Computed values

Q: What does PET-OMat-S+D3(BJ) (machine-learned potential) give for Zr$_3$GeO$_8$ (I-42m, No. 121) (biaxially strained by +1.6% in the (001) plane)?
A: The energy relative to the unstrained cell is 8.057 meV/atom and the mean in-plane stress, positive in tension is 7.171 GPa.